DFT results

Q: What does r2SCAN+rVV10 give for a surface N atom (bonded to 2 H, and to O of the adsorbate; donating an H bond to N; 0.5 Å above the adsorbate-free surface's top heavy atom) beside reacted atomic O (turned into H2NO (with NH2 from the slab, on Si)) on β-Si3N4(10-10) with 4.5 NH2 and 4.5 NH per nm² (coverage 0.76 per nm²) (remark: other products may be lower)?
A: The bond distance R(N–H) is 1.02 Å, the N–O bond length to the adsorbate is 1.46 Å and the hydrogen-bond distance from the donated H to the N acceptor is 2.24 Å.

Task: estimate the r2SCAN+rVV10 result for a surface N atom (bonded to 2 H and N; accepting an H bond from N, donating an H bond to F; 1.1 Å above the adsorbate-free surface's top heavy atom) beside reacted F2 (split into HF (with H from the slab, with no bond to the surface) and F (on Al)) on AlN(0001), with NH2 on three in four of the top Al atoms and NH3 on the rest (coverage 1.00 per nm²) (remark: the slab has an unscreened polarization field; other products may be lower).
Answer: bond distance R(N–H) 1.01 Å, length of the N–N bond 1.45 Å, hydrogen-bond distance from the donated H to the F acceptor 1.96 Å and H-bond distance as acceptor, measured to the H on the donor N 2.00 Å

Task: estimate the r2SCAN+rVV10 result for an N atom (in C16H36MgN4; bonded to H and 2 C; donating an H bond to O; one of 2 alike) of reacted bis(N,N'-diisopropylacetamidinato)magnesium (turned into C16H36MgN4 (with H2 from the slab, on O)) on α-cristobalite SiO2(101) surface with 4.9 single silanol groups per nm² (coverage = 0.61/nm2) (remark: other products may be lower).
Answer: bond distance R(N–H) 1.04 Å, smallest bond length d(N–C) 1.34 Å, largest bond length d(N–C) 1.46 Å, hydrogen-bond distance from the donated H to the O acceptor 1.63 Å and Δz above the uppermost heavy atom of the adsorbate-free surface 2.1 Å